Computed values

GAM predicts that an yttrium substitutional on zirconium in Co4TaZr (F-43m, cubic) (1 in 4) has a mean density of states in a window of roughly ±0.4 eV centred on EF of 1.516 states/eV per atom, a spin polarization near the Fermi level of -31.41 %, a total spin magnetic moment of the cell of 17.46 μB and a maximum site-projected spin moment of 1.402 μB. r2SCAN+rVV10 predicts that the (010) face of Ba2Li2S5Zr (C2/m, monoclinic) (6.0 Å film) has a surface energy γ of 0.91 J m-2. r²SCAN gives Co2La6Rh (P-31m, trigonal) an average volume per atom of 32.7 Å³/atom. HISS gives the (100) face of ClLaSe (Pnma, orthorhombic) (11.3 Å film) a computed minimum direct energy gap of 2.584 eV. BEEF-vdW gives an aluminum substitutional on silicon in Cu2FeSe4Si (Fmm2, orthorhombic) (1 in 4) (remark: doubtful) a total spin magnetic moment of the cell of 0.111 μB and a maximum site-projected spin moment of 3.154 μB. HSE06 predicts that the (11-20) face of AuBrCa2O2 (R-3m, rhombohedral) (5.7 Å film) has a surface energy γ of 0.70 J m-2. MACE-MPA-0 (machine-learned potential) predicts that GaIn2N4Sc (Cm, monoclinic) has an average volume per atom of 11.8 Å³/atom. r²SCAN gives thortveitite-type As2Ca2O7 a computed minimum direct energy gap of 4.484 eV. PBEsol predicts that Ga5PbPdRu5 (C2, monoclinic) (close pair) has a mean density of states in a window of roughly ±0.4 eV centred on EF of 0.519 states/eV per atom and a pair interaction energy (negative = attractive) of -0.061 eV. PBEsol gives CaLa2Te3 (P-3m1, trigonal) a lowest ω_opt(Γ) (< 0 if imaginary) of 73.54 cm^-1. HSE06 predicts that FSeY (P4/nmm, tetragonal) has a computed largest spacing between adjacent energy levels near the Fermi level of 1.888 eV and a computed ε(lowest unoccupied) − ε(highest occupied) of 1.888 eV. HSE06 gives the (110) face of SeTeZn2 (I-42d, tetragonal) (18.6 Å film) a surface energy γ of 0.31 J m-2. PBEsol+DMFT gives Al3NbRu6Ti2 (P-3m1, trigonal) a maximum dynamically screened moment of a d shell in the paramagnetic state of 0.093 μB and a largest instantaneous d-shell moment m_inst of 1.652 μB. HSE06 predicts that the (10-10) face of AlCTaZr (P63mc, hexagonal) (10.9 Å film) has a mean density of states in a window of roughly ±0.2 eV centred on EF of 0.467 states/eV per atom. MACE-MPA-0 (machine-learned potential) predicts that Br4Cl2NiRb2 (I4/mmm, tetragonal) has an average volume per atom of 30.3 Å³/atom. TM predicts that an arsenic substitutional on polonium in rock-salt PoSr (1 in 16) (remark: doubtful) has a total spin magnetic moment of the cell of 0.250 μB and a maximum site-projected spin moment of 0.069 μB.